Calculated properties

Task: estimate the DFT-r2SCAN result for Al on Ga's site near the interface of amorphous SiO2 on β-Ga2O3(-201) (2.5 Å into the β-Ga2O3 from interface 1) (remark: one site in one model; a metastable level in HSE06; includes a wider rearrangement of the stack; involves a charge at which the stack's own anions bond to each other; the same calculation in HSE06 missed its lab check).
Answer: (+2/+1) trap energy level above the β-Ga$_{2}$O$_{3}$ valence band (E$_{T}$ − E$_{V}$) 0.35 eV

Q: What does TASK give for an O vacancy with added NH near the interface of amorphous Al2O3 on β-Ga2O3(-201) (1.1 Å into the β-Ga2O3 from interface 1) (remark: one site in one model; the passivant doesn't stay bonded at the defect; includes a wider rearrangement of the stack; the same calculation in HSE06 missed its lab check)?
A: The (+2/0) trap energy level above the β-Ga$_{2}$O$_{3}$ valence band (E$_{T}$ − E$_{V}$) is 0.57 eV.